DFT results

CrGa₂Sb₂ (Ibam); r²SCAN; DOS at the Fermi level (SOC included): 0.10 per eV per atom